half-Heusler TiCoSb, at 2 GPa | GGA-PBEsol | V/N 16.2 A^3/atom
MgZnTe2 (P63mc) | GGA-PBE | V/N 32.9 A^3/atom